DFT (r2SCAN) gives V5FeC2 [Pmn2_1] an average distance from Fe to its 2 nearest neighbors of 2.007 angstrom.